PBE0-D3(BJ)//ωB97X-D3(BJ) predicts that an intermediate complex in the ligand exchange Rh(CH2CHCH2)(CO)2 + GeH4 → RhH(CO)2 + GeH3CH2CHCH2 in the gas phase (on the singlet surface, with no reacting bonds present except the existing Rh–C and the new Rh–H) (remark: not checked against measurements) has a H_rel (298 K, separated reactants as zero) of -21.2 kJ mol⁻¹.

r2SCAN + T-matrix and Boltzmann transport predicts that a substitutional Mo atom (Mo_Si) in diamond cubic elemental silicon (space group Fd-3m, No. 227) (defect charge -1, spin moment 1 μB, 1×10²⁰ defects per cm³, phonon-electron scattering not included) (remark: this method missed its lab check on dopants that give free carriers; leaves out scattering by the defect's spin or reorientation; sensitive to a small gap between the defect's levels) has a κph at room temperature for a 20 nm phonon-boundary scattering length of 12.9 W m-1 K-1, a κph at room temperature for a 100 nm phonon-boundary scattering length of 24.0 W m-1 K-1 and a κph at room temperature for a 1000 nm phonon-boundary scattering length of 37.1 W m-1 K-1.